DFT results

With r2SCAN+rVV10, we obtain for Ce-doped polar orthorhombic HfO2 (Pca2₁) with Ce on 6.25% of cation sites ((001) epitaxial film, -3% biaxial strain, alloy modeled by one Hf30Ce2O64 SQS) a mean Ce charge state from Bader partitioning, positive for electron loss of 2.40 e, a mean Hf charge state from Bader partitioning, positive for electron loss of 2.72 e and a mean O charge state from Bader partitioning, positive for electron loss of -1.35 e.
Calculations on tetragonal (P42/nmc) ZrO2 with Ce on 6.25% of the cation sites (clamped to the polar phase's (001) plane at -1% biaxial strain, in its own lowest orientation, one quasi-random Zr30Ce2O64 cell) with r2SCAN+rVV10 yield a mean Ce charge state from Bader partitioning, positive for electron loss of 2.42 e, a mean Zr charge state from Bader partitioning, positive for electron loss of 2.69 e and a mean O charge state from Bader partitioning, positive for electron loss of -1.34 e.